{"compound": "Sc2AsSe", "space_group": "P4/mmm", "system": "neutral As-on-Se antisite, 32-atom cell", "method": "BEEF-vdW", "average DOS within approximately ±0.4 eV of the Fermi level [states/eV per atom]": 0.402}
{"compound": "AlNbCN", "space_group": "P3m1", "system": "Mo substituting for Nb (next to 1 C and 4 N), 1 in 12", "method": "HSE06 hybrid DFT", "average DOS within approximately ±0.4 eV of the Fermi level [states/eV per atom]": 0.131}
{"compound": "SnIn₂CaTe₄", "space_group": "P2/m", "system": "Teᵢ×, supercell of 32 atoms", "method": "DFT (PBEsol)", "average DOS within approximately ±0.4 eV of the Fermi level [states/eV per atom]": 0.374}
{"compound": "PdScLa₂O₆", "space_group": "C2/m", "system": "S_O (4-fold site), 1-in-18 replacement", "method": "r2SCAN meta-GGA", "average DOS within approximately ±0.4 eV of the Fermi level [states/eV per atom]": 0.253}
{"compound": "Zn₅Mg₃Se₄Te₄", "space_group": "Pm", "system": "Li_Zn (site 1 of 5), 1-in-10 replacement", "method": "MACE-MPA-0 (machine-learned potential)", "substitutional energy [eV]": -0.46}
{"compound": "PbSn₂GeSeTe₃", "space_group": "Pm", "method": "PET-MAD-S 1.6 (machine-learned potential)", "compression modulus [GPa]": 30}
{"compound": "Zn₂Cu₄Y", "space_group": "I4/mmm", "method": "r2SCAN+SOC", "remark": "doubtful: it includes the strain energy of another functional's geometry", "formation enthalpy [eV/atom]": -0.24}
{"compound": "VFrTe₂ (001)", "space_group": "C2/c", "system": "5.6 Å slab", "method": "r2SCAN+D3(BJ)", "calculated bandgap [eV]": 0.87}
{"compound": "titanium(IV) oxide(B)", "system": "substitutional vanadium impurity at the titanium site (5-fold site), 1-in-12 replacement", "method": "r2SCAN meta-GGA", "remark": "doubtful", "calculated maximum gap around the Fermi energy [eV]": 2.004, "lab value": "TiO2 (TiO2 (B), C2/m): band gap 3.0 eV (n-type)"}
{"compound": "Ge₃Si", "space_group": "R3m", "system": "Pb_Ge (site 4 of 12), 1-in-36 replacement", "method": "r2SCAN meta-GGA", "a [angstrom]": 3.985, "c [angstrom]": 78.06, "⟨d⟩ from the doped site to its 4 NNs [angstrom]": 2.620, "atomic volume change ΔΩ/Ω0 [%]": 1.392}
{"compound": "Nb4InGaC2", "space_group": "P-6m2", "system": "neutral Ar interstitial, 32-atom cell", "method": "r2SCAN meta-GGA", "maximum host-atom displacement Δr_max [angstrom]": 1.384}
{"compound": "Nb₂TaGe₆ (001)", "space_group": "C222", "system": "13.5 Å slab", "method": "HSE06 hybrid DFT", "remark": "doubtful: it includes the strain energy of another functional's geometry", "specific surface energy [J/m^2]": 2.01}